compound & space group & system & functional & remark & result \\
\hline
Ru(10-10) with subsurface interstitial O & - & 1.4 oxygen atoms per nm², in the most stable of the sites lying 2.15 to 4.3 Å under the surface & rev-vdW-DF2 & - & maximum host-atom displacement Δr_max 0.37 angstrom; host deformation energy 2.05 eV \\
the reaction MoF4* → MoF3* + F* on Si-terminated hexagonal MoSi2(10-11) & - & - & harmonic transition-state theory on r2SCAN+rVV10//rev-vdW-DF2 & the same calculation in rev-vdW-DF2 missed its lab check on barriers; the surface itself rearranges & log10 k_f(200 °C) in s⁻¹ 9.8; log10 k_f(300 °C) in s⁻¹ 10.6; log10 k_f(400 °C) in s⁻¹ 11.1 \\
the gas-phase dissociative electron attachment e⁻ + ZnEt(tBu) → Zn(tBu) + C2H5⁻ & - & - & ωB97M-V//ωB97X-D3(BJ) & not checked against measurements & thermochemical threshold at 0 K 2.94 eV \\
adsorbate-free Cu (111) facet & - & Cl atom (in ClMoO2; bonded to Mo) of the adsorbed product of the step MoO2Cl2 → MoO2Cl* + Cl*, adsorption density 1.14 nm⁻² & r2SCAN ΔSCF on r2SCAN+rVV10 geometries & not checked against measurements; the product may have lower forms & Cl 2p3/2 binding energy plus the adsorbate-free surface's work function minus the 2p3/2 binding energy of Cl bonded to Mo in gaseous MoO2Cl2 -3.21 eV; initial-state part of BE(Cl 2p3/2) + Φ(adsorbate-free surface) − BE(2p3/2 of Mo-bonded Cl in MoO2Cl2 gas) -0.77 eV; Cl 2p3/2 BE shift due to final-state effects, referenced to Cl bound to Mo in MoO2Cl2 vapor (WF of the adsorbate-free surface added to the BE) -2.44 eV \\
shorted Hf0.5Zr0.5O2-based FeCAP (Pca21 phase, (111) orientation) with Ag(111) electrodes & - & film thickness 6 cation planes, chemically ordered alloy, face-centered cubic silver strained in-plane to match the film, atomically sharp interfaces, single-domain state, P measured from cubic fluorite & r2SCAN+rVV10 & not checked against measurements; the electrode is strained by up to 6.6%; an electrode reconstructed & out-of-plane electric field E_z inside the film (negative if antiparallel to P) -4.6 MV/cm \\
surface reaction O2_ads → 2 O_ads at the N/Ti-terminated (100) surface of TiN & - & - & harmonic transition-state theory on RPBE//rev-vdW-DF2 & no saddle was found on the path & log10 k_f(200 °C) in s⁻¹ 12.9; log10 k_f(300 °C) in s⁻¹ 13.0; log10 k_f(400 °C) in s⁻¹ 13.1; lg(k_rev/s⁻¹) at 300 °C, site-normalised, unit coverages -18.0; log₁₀ of the surface reaction probability per collision from the gas phase at 300 °C 0.0 \\
clean NiSi(010) (Pnma setting, b the shortest axis) & - & C atom (bonded to 3 H and C; one of 2 alike) of intact adsorbed acetylacetone (enol), adsorption density 0.89 nm⁻² & PBEsol ΔSCF on r2SCAN+rVV10 geometries & not checked against measurements; the thin slab distorts; the surface is metastable, as it has a lower form & core-level C 1s binding-energy shift (relative to C bonded to 3 H and C in gaseous Hacac, 1.50 Å from its heavy neighbour, after adding the adsorbate-free surface's work function) -1.06 eV \\
reaction of Si(NHSiH3)3-NH2 (Si3N4 cluster model) with two HF in water to break the Si–N bond & - & associative route in 1 M pre-associated etchant with 3 extra explicit solvent waters & ωB97M-V/C-PCM//B3LYP-D4 & this method missed its lab check; ωB97M-V's Si-N barriers are far below those from measured etch rates & ΔG‡(25 °C, largest rise from reactants or any earlier minimum) 38.1 kJ mol⁻¹; log10(k_Eyring/s⁻¹) per bond at 25 °C with 1 mol/L pre-associated etchant 6.1 \\
vacant O site in amorphous InGaZnO4 (270 K/ps quench) & - & 168-atom supercell, sample 4 & HSE06 (relaxed in HSE06) & a learned potential made the glass; not checked against measurements; corrected for the glass's own relaxation & long-range diffusion barrier relative to the most stable site, q = +2 1.80 eV \\
gaseous GeH3Br & - & name: bromogermane & PBE0-D3(BJ)//ωB97X-D3(BJ) & - & ionisation energy (vertical) 10.41 eV \\
O on N's site in a stack of monoclinic HfO2(010) between TiN(001) electrodes with 3.7 more O per nm² & - & in the electrode's outer plane at interface 1, at a site bonded to 5 Ti, 9.4×10¹³ per cm² & hybrid DFT (HSE06) & one site in one model; not checked against measurements & formation energy at the metal gate Fermi level, chemical potentials from O2 and N2 molecules -2.23 eV \\
SiClN(C(CH3)(NCH3))(CH3)* → SiN(C(CH3)(NCH3))(CH3)* + Cl* on the Co/Si-terminated CoSi(100) surface & - & - & r2SCAN+rVV10//rev-vdW-DF2 & the same calculation in rev-vdW-DF2 missed its lab check; the slab's lower magnetic state isn't used & E_a from the adsorbed reactant 0.31 eV \\
an O vacancy near the interface of amorphous HfO2 on amorphous InGaZn4O7 & - & 6.7 Å into the amorphous InGaZn4O7 from interface 1, at a site bonded to 2 Ga + 1 Zn & DFT (r2SCAN) & one site in one model; one charge is only metastable; the glass itself may hold the carrier; not converged with the cell's size; a lower structure may be missing; the same calculation in HSE06 missed its lab check & trap energy E_T − E_V for the +2/0 transition, with respect to the a-InGaZn4O7 valence band 2.00 eV \\
bcc Mo(211) with 8.2 C atoms per nm², deposited at random and annealed & - & mean of 2 samples, 146 Å² surface cell & r2SCAN + Boltzmann transport & this method missed its lab check & fraction of drift momentum lost in surface scattering, 1 - p (0 if specular) 0.761; surface-scattering contribution to the resistivity–thickness product per surface, thick-film limit, averaged over current directions 8.73 μΩ cm nm; resistivity size-effect coefficient per surface, Δρ × t, thick-film limit, transport along [1-1-1] 7.60 μΩ cm nm; resistivity size-effect coefficient per surface, Δρ × t, thick-film limit, transport along [01-1] 9.85 μΩ cm nm \\
NH3 adsorbed on the (110) facet of Mo5Si3 with Si as the terminating layer & - & - & RPBE//rev-vdW-DF2 & the same calculation in rev-vdW-DF2 missed its lab check on binding energies & harmonic ΔG_ads at 200 °C, 10 Pa 0.71 eV; harmonic ΔG_ads at 300 °C, 10 Pa 0.93 eV; harmonic ΔG_ads at 400 °C, 10 Pa 1.15 eV \\
gaseous Sn(OtBu)⁺ & - & singlet, cation of: (tert-butoxo)tin & ωB97X-D3(BJ) & - & Hirshfeld atomic charge of Sn 0.97 e; Hirshfeld (stockholder) charge of the t-butoxy moiety 0.03 e \\
dissociation of gaseous BH(PH3) into BH and PH3 & - & - & ωB97M-V//ωB97X-D3(BJ) & not checked against measurements & bond dissociation energy D_0 0.72 eV \\
ZrF2 + O channel of gas-phase ZrOF2 dissociation & - & - & B2GP-PLYP-D3(BJ)//ωB97X-D3(BJ) & not checked against measurements; a ground state's spin is unsure & bond dissociation energy D_0 7.59 eV \\
MgO(100)-supported Mo_6 cluster (bare support) & - & non-reacted adsorption configuration & DFT (PBEsol) & the same calculation in r2SCAN+rVV10 missed its lab check; the flat form isn't level & energy of the heaped or upright form less the flat-lying form -1.72 eV \\
clean Cu(111) vs. amorphous SiO2 with 4.1 OH/nm² & - & initial uptake of bis(cyclopentadienyl)cobalt after the inhibitor (dimethylamino)trimethylsilane (100 Pa; a layer with a one-molecule gap in each cell wherever it stays), partial pressure of the precursor: 10 Pa & transition-state theory on optB88-vdW//r2SCAN+rVV10 (no better than guessing on published processes) & r2SCAN+rVV10 missed its lab check on sticking probabilities; first steps on ideal surfaces, not a film's selectivity; one patch of a glass that a learned potential made; the slab has a lower form; this approach missed its lab check on selectivity; uptake on Cu(111) may be too high; uptake on SiO2 may be too high & log10 of the relative uptake rate on Cu(111) versus SiO2 at 150 °C 7.8; log10 of the relative uptake rate on Cu(111) versus SiO2 at 250 °C 6.3 \\
Si0.5Ge0.5(100), with OH on each dimer's Si and H on its Ge, on alternate sides of the row & - & etch step (*Ge)(*GeH)(*Si)Si(OH) + HF(g) → (*Ge)(*GeH)SiF(OH) + *SiH (HF breaking the Si-Si back bond), at the Si that starts bonded to O at 1.66, Si at 2.36, Ge at 2.40 and Ge at 2.47 Å, whose 2.36 Å bond breaks, 1.22 nm² cell & r2SCAN+rVV10 & its k-points omit Γ, so the gap may be too wide; one random arrangement of the alloy & highest occupied level of the slab relative to the vacuum level before reaction -4.73 eV; pre-reaction lowest unoccupied energy level of the slab with respect to vacuum -3.24 eV \\
H-passivated Si(110) slab, one H per top Si atom, with 0.8 HCl per square nanometre adsorbed on it & - & periodic surface cell, 1.25 nm² in area & r2SCAN+rVV10 & a rebuilt layer, which a real surface needn't reach; this method missed its lab check on level shifts & ΔE_vac vs. the unmodified surface (referenced to the potential deep in the slab) 0.21 eV \\
MoOBr4 adsorbed on Mo/N-terminated β-Mo2N(001) & - & - & rev-vdW-DF2 & - & minimum Mo-Mo bond length between adsorbate and surface 2.88 angstrom; nearest surface Mo distance from adsorbate Br 2.57 angstrom; nearest surface Mo distance from adsorbate O 2.00 angstrom; maximum Mo-Br bond length within the adsorbate 2.77 angstrom; intra-adsorbate Mo–O bond length 1.82 angstrom \\
Ge & Fd-3m, No. 227 & relaxed [111] tensile loading at a fixed hydrostatic pressure of 4 GPa, with the pressurized crystal as the stress and strain reference & DFT (r2SCAN) & - & lowest phonon frequency at 17.5% tensile strain (small-supercell wavevectors, translational modes excluded, negative if imaginary) 2.06 THz \\
monoclinic HfO2 & - & Ti substituting for Hf (TiHf), charge -1, spin 1/2, about C1 symmetry, nucleus: O with 2 Hf at 2.00 to 2.09 Å and 1 Ti at 2.05 Å, 2.05 Å from the atom with the most spin & r2SCAN on HSE06 geometries & - & ¹⁷O quadrupolar coupling constant C_Q 0.82 MHz; ∫(ρ↑ − ρ↓) dV over the atom's Voronoi cell 0.017 electrons \\
aqueous-phase HF attack cleaving the B–O linkage of a B(OH)2-OSi(OH)3 cluster representing borosilicate glass & - & 3 additional explicit water molecules, 1 M etchant, associative mechanism & LC-ωPBE-D3(BJ)/SMD//B3LYP-D4 & this method missed its lab check & ΔG‡(25 °C, largest rise from reactants or any earlier minimum) 52.5 kJ mol⁻¹; per-bond log10 TST rate (rate in s⁻¹) for 1 M etchant at T = 25 °C 3.6 \\
gaseous SiEtCl & - & name: chloro(ethyl)silicon & ωB97M-V//ωB97X-D3(BJ) & - & spin multiplicity of the ground state 1 \\
L10 PtZn & P4/mmm, No. 123 & - & DFT (r2SCAN) & not checked against measurements & ħ²ω_p² (Drude, E ∥ a) 47.0 eV²; c-axis Drude plasma energy squared 80.3 eV² \\
Si-Si scission by HF2⁻(aq) (Si model cluster: SiH2F-SiH3) & - & 3 additional explicit water molecules, 1 M etchant, associative mechanism & LC-ωPBE-D3(BJ)/SMD//B3LYP-D4 & this method missed its lab check & ΔG‡(25 °C, largest rise from reactants or any earlier minimum) 85.6 kJ mol⁻¹; per-bond log10 TST rate (rate in s⁻¹) for 1 M etchant at T = 25 °C -2.2 \\
gas-phase negative ion formation via e⁻ + SiF2BrI → SiFBrI⁻ + F & - & - & CCSD(T)//ωB97X-D3(BJ) & not checked against measurements & thermochemical threshold at 0 K 3.54 eV \\
an O vacancy near the interface of SiO2 on 4H-SiC(11-20) & - & 3.1 Å into the amorphous SiO2 from interface 1, at a site bonded to 2 Si & hybrid DFT (HSE06) & one site in one model & total spin magnetisation in charge state 0 0.00 μ_B; R_min(Si-Si) across the vacancy (charge 0) 2.39 angstrom \\
wurtzite GaN & P63mc & Sr on Ga's site, charge -1, no free-carrier scattering, 1e20 defects/cm³, averaged over directions & r2SCAN + T-matrix and Boltzmann transport & this method missed its lab check on dopants that give free carriers; the defect's scattering is probably a little low & κ_lat at 300 K with boundary scattering (L = 20 nm) 16.3 W/m-K; κ_lat at 300 K with boundary scattering (L = 100 nm) 35.3 W/m-K; κ_lat at 300 K with boundary scattering (L = 1000 nm) 60.3 W/m-K \\